Computed values

compound & space group & system & method & remark & result \\
\hline
Cr adatom on free-standing 1L 1H-WSe$_2$ with a WSe6 nanopore (one W and all six Se bonded to it absent) & - & where it lands, in a periodic sheet of 74 atoms & r2SCAN+rVV10 & - & highest filled level relative to the vacuum (on the atom's side) -5.37 eV; lowest empty level relative to the vacuum (on the atom's side) -5.03 eV \\
amorphous In-Zn oxide (In:Zn = 1:3) & - & Zn atom (bonded to 4 O; 3.56 Å from the defect) at an O vacancy holding two H (charge +2; as one H on metal and a hydroxyl; the missing O was bonded to 3 In and 1 Zn; nearest metals Zn at 2.1 Å, In at 2.1 Å, In at 2.2 Å, In at 2.7 Å and Zn at 2.8 Å) & HSE06 on r2SCAN geometries & such values missed their lab check; a learned potential made the glass & quadrupole coupling C_Q of ⁶⁷Zn 20.8 MHz \\
monoclinic HfO$_2$ & P2$_1$/c, #14 & Rh$_\text{Hf}$ center, net spin 1 μB at charge 0 and 0 μB at charge -1 & DD-r2SCAN & - & transition level above valence band (0/-1) 2.19 eV; transition level below conduction band (0/-1) 4.39 eV \\
amorphous InGaZnO4 of low density (5.24 g/cm³) & - & Ga atom (neighbours O at 1.80, 1.82, 1.91 and 1.92 Å; nearest metal In at 3.10 Å; 4.67 Å from the defect) at an O vacancy (charge +1; the missing O was bonded to 1 In, 1 Ga and 2 Zn; nearest metals In at 1.9 Å, Zn at 2.3 Å, Zn at 2.4 Å, Ga at 2.7 Å and Zn at 3.6 Å) & r2SCAN & a learned potential made the glass; this form is never the stable one in HSE06 & net s spin on the atom (in its PAW sphere) 0.005 electrons; net p spin on the atom (in its PAW sphere) 0.003 electrons; net d spin on the atom (in its PAW sphere) 0.001 electrons \\
(Ca, Sn)-codoped w-AlN with Ca on 16.7% and Sn on 16.7% of cation sites & - & stress-free, one quasi-random Al32Ca8Sn8N48 cell & r2SCAN+rVV10 & this method missed its lab check & electromechanical coupling kt² 6.9 % \\
aqueous conversion of [ZrF(OH)(H2O)6]²⁺ (dodecahedral, singlet) to [ZrF(OH)(H2O)4]²⁺ (octahedral, singlet) & - & balanced by liquid water & LC-ωPBE-D3(BJ)/SMD//B3LYP-D4 with no outer waters & not checked against measurements & standard Gibbs energy change at 25 °C -7.2 kJ/mol \\
polar o-phase (Pca21) ZrO$_2$ (010) film with 2 layers of metal ions and vacuum on both sides & - & polar axis c, bare & r2SCAN on r2SCAN+rVV10 geometries & not checked against measurements; the film left that phase as it relaxed, and what it became depends on the search & excess energy per surface area (mean of both faces, relative to the crystal) 1.315 J/m²; energy relative to the bulk monoclinic (P21/c) phase 1149.9 meV per cation; magnitude of the difference between its faces' vacuum levels 0.00 eV \\
ZnO & - & (H$_\text{i}$–H$_\text{i}$) defect complex, charge 0, atom: Zn with 4 O at 1.94 to 2.02 Å, 2.0 Å from the defect & r2SCAN ΔSCF & such values missed their lab check, which had only other elements & core-level Zn 2p binding-energy shift (relative to the perfect crystal) 0.16 eV; initial-state part of the Zn 2p shift (relative to the perfect crystal) 0.18 eV; final-state (screening) part of the Zn 2p shift (relative to the perfect crystal) -0.02 eV \\
bare TiN(100) vs. amorphous SiO$_2$ (4.1 OH nm⁻²) & - & initial uptake of tricarbonyl(trimethylenemethane)ruthenium after the inhibitor butanal (100 Pa; a full layer wherever it stays), precursor at 10 Pa & transition-state theory on optB88-vdW//r2SCAN+rVV10 (no better than guessing on published processes) & r2SCAN+rVV10 missed its lab check on sticking probabilities; first steps on ideal surfaces, not a film's selectivity; one patch of a glass that a learned potential made; the reference surface relaxed to a lower form; the slab has a lower form; this approach missed its lab check on selectivity; uptake on TiN(100) is rough & log10 of the uptake rate on TiN(100) over that on SiO2 (150 °C) -23.4 \\
F in place of one Ir atom 4.4 Å below the Ir(111) surface & - & - & rev-vdW-DF2 & this method missed its lab check on pure metals & substitution energy (F taken from gaseous HF minus ½ H2, Ir returned to solid Ir) 4.56 eV \\
gaseous SeMe(iPr) & - & name: isopropyl(methyl)selenium & B2GP-PLYP-D3(BJ)//ωB97X-D3(BJ) & not checked against measurements; the ion is at best metastable & adiabatic electron affinity (the anion is in loosely held pieces) -0.60 eV; anion vertical detachment energy (the anion is in loosely held pieces) 1.87 eV \\
gaseous Ag(NH2) & - & - & PBE0-D3(BJ) & - & Ag-N distance (centre to ligand) 2.050 Å; intrinsic atomic orbital charge on the central Ag 0.46 e; Bader charge on the central Ag 0.39 e \\
gaseous BMe3(OH2) & - & name: aquatrimethylboron & ωB97M-V without VV10//ωB97X-D3(BJ) & not checked against measurements & mean static electronic polarizability 9.60 Å³ \\
NH$_3$* + F* -> NH$_2$* + HF* on Rh (211) & - & - & harmonic transition-state theory on optB88-vdW//rev-vdW-DF2 & the same calculation in rev-vdW-DF2 missed its lab check on barriers; a lower minimum lies just before the saddle & log10 of the forward rate constant in s⁻¹ (200 °C, per site at unit coverages) 4.9; log10 of the forward rate constant in s⁻¹ (300 °C, per site at unit coverages) 6.1; log10 of the forward rate constant in s⁻¹ (400 °C, per site at unit coverages) 7.0 \\
HfZrO4 & P21 & La on Hf's site, an ordered alloy & DD-RSH-CAM & - & distance from the La atom to its nearest neighbour, O (charge +1) 2.30 Å; displacement of the La atom from the lattice site (charge +1) 0.22 Å; distance from the La atom to its nearest neighbour, O (charge -1) 2.22 Å; displacement of the La atom from the lattice site (charge -1) 0.14 Å \\
Te-substitutional Ni in freestanding ML 2H-MoTe$_2$ & - & - & HSE06 & - & most stable charge with Fermi level in mid gap 0.00 e; highest stable charge 1 e; lowest stable charge -1 e \\
methylated amorphous SiO$_2$ with 2.8 Si-CH$_3$/nm² and 1.4 OH/nm² (model of SiOCH) & - & reaction SiMe3(NHSiMe3) → hmds* + H* (by N-H scission, opening one of the surface's Si-O bonds; SiMe3(NHSiMe3) = hexamethyldisilazane), 1.45 nm² cell, gas at 10 Pa & transition-state theory on HSE06-D3(BJ)//r2SCAN+rVV10 & r2SCAN+rVV10 missed its lab check on sticking probabilities; a higher saddle may lie on the way; one patch of a glass that a learned potential made; the product can fall back, so it assumes a further step that takes 1 s; the saddle may be that of another motion; the slab may have a lower form; with estimated vibrations & log10 of the net rate per site in s⁻¹, ignoring competing reactions (150 °C) -27.3; log10 of the net rate per site in s⁻¹, ignoring competing reactions (250 °C) -25.1; log10 of the net rate per site in s⁻¹, ignoring competing reactions (350 °C) -23.7; log10 of the net rate per site in s⁻¹, ignoring competing reactions (450 °C) -22.7 \\
isolated neutral Ta–Re atom pair & - & lowest electronic state found, relative to the separate atoms & scalar-relativistic ωB97M-V & not checked against measurements & interaction energy (1 Å apart) 264.0 eV \\
gas-phase DEA reaction ZrHF$_2$ + e⁻ → ZrF$_2$ + H⁻ & - & - & PBE0-D3(BJ)//ωB97X-D3(BJ) & not checked against measurements; a ground state's spin is unsure & thermochemical threshold energy at 0 K 2.50 eV \\
bond-breaking step MoOCl$_4$* → MoOCl$_3$* + Cl* on oxygen-precovered molybdenum (110), 5.3 O nm⁻² & - & 1.12 nm² cell & r2SCAN+rVV10//rev-vdW-DF2 & this method puts whole depositions too far uphill; the layer rearranges into a higher form than its reference, and a lower one may exist; an adsorbed state may be short-lived; it may split as it lands & reaction energy (each species adsorbed separately) -0.93 eV \\
zb-AlN:In with In on 41.7% of cation sites & - & stress-free, one quasi-random Al28In20N48 cell & r2SCAN & not checked against measurements & lattice constant a 4.623 Å \\
HfSiO$_4$ & I4$_1$/amd, #141 & P$_\text{Si}$ center, charge +1, atom: Hf with 8 O at 2.10 to 2.35 Å, 3.0 Å from the defect & r2SCAN ΔSCF & such values missed their lab check, which had only other elements; the frozen core may make Hf's shifts 10 to 20% too large & core-level Hf 4f binding-energy shift (relative to the perfect crystal) 0.46 eV; initial-state part of the Hf 4f shift (relative to the perfect crystal) 0.46 eV; final-state (screening) part of the Hf 4f shift (relative to the perfect crystal) 0.00 eV \\
gaseous SiMeBr3 & - & name: tribromo(methyl)silane & ωB97X-D3(BJ) & - & Hirshfeld charge on the Si atom 0.30 e; Hirshfeld charge on the methyl ligand -0.04 e; Hirshfeld charge on each Br atom -0.09 e \\
amorphous phase of In-Ga-Zn-O with 1:4:1 cation stoichiometry & - & Zn atom (bonded to 4 O; to 5 O without the defect; 2.92 Å from the defect) at interstitial H (charge -1; as a hydroxyl; nearest metals Ga at 2.6 Å, In at 2.7 Å, In at 2.8 Å, In at 2.9 Å and Zn at 2.9 Å) & r2SCAN & not checked against measurements; a learned potential made the glass; metals trap two of the electrons, and in HSE06 such forms are almost never as stable as charge +1; includes a lasting rearrangement of the glass; without the cell's charged background, about 0.2 eV higher per unit of positive charge; with the core hole its sign may differ & initial-state Zn 1s binding-energy shift (relative to its element's mean in the defect-free film) -0.21 eV; initial-state Zn 1s binding-energy shift (relative to the same atom without the defect) -0.29 eV \\
wurtzite AlN (11$\bar{2}$0) slab model (space group P63mc, 10 cation layers, no substrate) & - & with 3 HF taken up on each face per 27 Å² cell & one-shot HSE06 on r2SCAN+rVV10 orbitals and geometries & not checked against measurements; sensitive to the arrangement of H; the k-mesh can miss a band edge & electron affinity (from the bulk band edge, mean of both faces) 2.10 eV \\
abstraction reaction ReCl$_5$ + SiH$_3$ → ReCl$_4$ + SiH$_3$Cl in the gas phase & - & - & ωB97X-D3(BJ) & - & Hirshfeld charge on the Re in the first product 0.44 e; Si-Cl distance (new bond in the second product) 2.05 Å; Si-Cl Mayer bond order (new bond in the second product) 1.13; Hirshfeld charge on the Si in the second product 0.34 e \\
otherwise clean silicon (001)-(2×1) surface & - & reaction In(CH3)2* → InCH3* + CH3* (decomposition of an adsorbed fragment; the group's CH3 moves to a surface Si atom that is three or more bonds from its site, and its In atom bonds to a surface Si atom that is two bonds from its site) at the two atoms of one dimer (Si-In(CH3)2 and Si-CH3), 2.36 nm² cell & transition-state theory on rev-vdW-DF2//r2SCAN+rVV10 & r2SCAN+rVV10 missed its lab check on barriers; the path was followed in a higher electronic state; the surface rearranged as it relaxed & log10 of the rate constant of crossing the barrier in s⁻¹ (400 °C) 10.9; log10 of the rate constant of crossing the barrier in s⁻¹ (600 °C) 11.4; log10 of the rate constant of crossing the barrier in s⁻¹ (800 °C) 11.6; log10 of the rate constant of crossing the barrier in s⁻¹ (1000 °C) 11.8 \\
cyclo[CH(CH$_3$)CH$_2$CH$_2$CH$_2$CH$_2$] surface species on platinum (111) & - & - & rev-vdW-DF2 & this method missed its lab check on binding energies & harmonic free energy of adsorption at 10 Pa (200 °C) 0.41 eV; harmonic free energy of adsorption at 10 Pa (300 °C) 0.66 eV; harmonic free energy of adsorption at 10 Pa (400 °C) 0.92 eV \\
YRhGa & Pnma & r2SCAN structure, axes b < a < c & PBEsol & - & mean Fermi velocity 4.15 ×10⁵ m/s \\
atomic I adsorbed on Ru/Si-terminated CsCl-type RuSi(110) precovered with 2.9 Me-amd per nm² & - & 1.7 nm² cell, Me-amd: N,N'-dimethylacetamidinate & rev-vdW-DF2 & the layer rearranges into a higher form than its reference, and a lower one may exist & net Bader charge on the adsorbate -0.37 e; work function change on adsorption 0.08 eV; highest harmonic wavenumber of the adsorbate 93 cm-1 \\
SiH* → H* + Si* on Si-terminated PtSi(011) (b < a < c setting) & - & - & rev-vdW-DF2 & this method missed its lab check & activation barrier from the adsorbed reactant 0.44 eV \\
one Rh atom on free-standing nanoporous graphene with a pore made by removing one carbon hexagon, its 6 rim atoms replaced by O & - & where it lands & r2SCAN+rVV10 & - & Bader charge of Rh 0.21 e; Hirshfeld moment of Rh 0.81 μB; net spin moment 1 μB; shortest Rh-C distance 2.02 Å \\